Calculated properties

At the r²SCAN+rVV10 level, the reaction Si-O + NH3 → Si-NH2 + H-O of one molecule with one Si-O bond in B/P co-doped amorphous silica (3 B and 2 P per 14 Si, Si$_{28}$B$_6$P$_4$O$_{75}$ supercell) (cleavage of one 1.66 Å bond chosen for a low-lying transition state, between an attacked Si bonded to 4 O and a leaving O bonded to 1 P and 1 Si with a bond angle of 123°) (remark: the glass is a bond-switching model; other bonds change too; includes a lasting rearrangement of the glass) shows a zero-point contribution to the precursor-state energy (referenced to the gas-phase molecule and pristine glass) of 0.14 eV, a zero-point vibrational energy (ZPVE) correction to the saddle-point energy relative to the free molecule and the gas-free glass of 0.05 eV and a ΔZPE of reaction (vs. free molecule + bare glass) of 0.07 eV.

According to r²SCAN+rVV10, the reaction Si-O + NH3 → Si-NH2 + H-O of one molecule with one Si-O bond in amorphous SiO2 of ordinary density, built by bond switching (at one 1.63 Å bond picked for a low transition state, with the attacked Si bonded to 4 O, and the leaving O to 2 Si at an angle of 131° to the bond) (remark: the glass is a bond-switching model) has a zero-point contribution to the precursor-state energy (referenced to the gas-phase molecule and pristine glass) of 0.14 eV, a zero-point vibrational energy (ZPVE) correction to the saddle-point energy relative to the free molecule and the gas-free glass of 0.08 eV and a ΔZPE of reaction (vs. free molecule + bare glass) of 0.08 eV.

At the r²SCAN+rVV10 level, the reaction Si-CH3 + H2 → Si-H + CH4 of one molecule with one Si-CH3 bond in carbon-doped oxide (SiCOH) with one CH3 for every three Si (amorphous Si$_{30}$C$_{10}$O$_{55}$H$_{30}$ model) (for one representative 1.83 Å Si–C bond, attacked Si coordinated by 3 O and 1 C, leaving C by 3 H and 1 Si, at 109°, 111° and 113° to the breaking bond) (remark: the glass is a bond-switching model) shows a zero-point contribution to the precursor-state energy (referenced to the gas-phase molecule and pristine glass) of 0.07 eV and a ΔE$_{ZPE}$ for the reaction of the free gas with the empty glass, with the by-product removed to the gas phase of 0.19 eV.

According to r²SCAN+rVV10, the reaction Si-O + H2O → Si-OH + H-O of one molecule with one Si-O bond in amorphous Y2Si2O7 (at one 1.62 Å bond picked for a low transition state, with the attacked Si bonded to 4 O, and the leaving O to 1 Si and 2 Y at angles of 94° and 126° to the bond) (remark: a learned potential made the glass; other bonds change too) has a zero-point contribution to the precursor-state energy (referenced to the gas-phase molecule and pristine glass) of 0.11 eV.